## epsilon-Fe, biaxial ε$_∥$ = +1.5%, (11$\bar{2}$0) plane
LDA results
DOS within ~0.2 eV of E$_F$: 1.178 states/eV per atom
⟨v$_F$⟩: 3.840 10⁵ m/s
elastic strain energy: 9.640 meV per atom
average in-plane stress (tensile positive): 10.56 GPa

## Zn4HfSn3O12 (P-1)
MACE-MPA-0 (machine-learned potential) results
E$_{form}$: -1.9 eV atom⁻¹

## Mo$_3$Ru$_2$Ni (P$\bar{6}$m2, hexagonal)
HSEsol results
elastic constant C$_{33}$: 534.1 GPa
elastic constant C$_{44}$: 118.9 GPa
Poisson's ratio ν$_H$ in the Hill approximation: 0.333
aggregate compressional wave velocity V$_P$: 6.425 km s⁻¹
polycrystalline shear wave velocity: 3.216 km s⁻¹
elastic Debye temperature θ$_D$: 450.1 K

## TiMoTe$_4$ (Pmmn, orthorhombic)
r²SCAN+rVV10 results
DOS within ~0.4 eV of E$_F$: 0.640 states/eV per atom